{"compound": "MnFe2MgN", "space_group": "P4/mmm", "system": "+2% biaxial strain in the (001) plane", "method": "WC", "electronic DOS in a window of about ±0.2 eV centered on the Fermi energy [states/eV per atom]": 0.801, "spin polarization near the Fermi level [%]": -39.31, "highest spin magnetic moment among all atomic sites [Bohr magnetons]": 1.590}
{"compound": "ordered Hf0.75Zr0.25SSe", "space_group": "No. 164", "method": "HSE06+D3(BJ)", "remark": "doubtful: it includes the strain energy of another functional's geometry", "formation energy from the elements [eV/atom]": -1.69}
{"compound": "H8Zn3P2O12", "space_group": "No. 14", "method": "PBEsol", "formation energy from the elements [eV/atom]": -1.58, "lab value": "H8Zn3P2O12 (hopeite, Pnma): formation enthalpy = -4093.5 kJ/mol (298 K)"}
{"compound": "Sn2IrMg", "space_group": "No. 63", "system": "+1.5% uniaxial strain along [001]", "method": "r2SCAN", "unit cell dimension a [Å]": 4.064, "b [Å]": 9.809, "c-axis lattice parameter [Å]": 8.239, "mass density [g cm⁻³]": 9.180, "mean nearest-neighbour (NN) spacing [Å]": 2.753, "shortest Ir–neighbor distance in the first coordination shell [Å]": 2.734}
{"compound": "Hg2SO4", "space_group": "P2/c", "system": "-2.4% uniaxial strain along [010], other dimensions held", "method": "LDA", "calculated E_gap [eV]": 1.78}
{"compound": "MnY2S4", "space_group": "No. 227", "system": "+3% uniaxial strain along [001]", "method": "LDA", "uniaxial stress (tension positive) [GPa]": 1.925}
{"compound": "Cr2B3", "space_group": "No. 63", "system": "+2.4% shear strain between [100] and [001]", "method": "r2SCAN", "calculated E_gap [eV]": 0.00}
{"compound": "IrIn2", "space_group": "Fm-3m", "system": "on the lattice of IrPb2", "method": "sX-LDA", "electronic DOS in a window of about ±0.2 eV centered on the Fermi energy [states/eV per atom]": 0.450, "average vF [10⁵ m/s]": 9.509}